Simulation summary

Crystal, Space group, Functional, Remark, Result
Mg6In2N, Fm-3m, DFT (r2SCAN), doubtful, density of states within about 0.2 eV of the Fermi level 0.359 states/eV per atom
ordered Ta0.5Nb0.5Mo5, C2/m, rVV10, doubtful: it includes the strain energy of another functional's geometry, energy of mixing from NbMo5 and TaMo5 in the Cmmm structure 0.011 meV/atom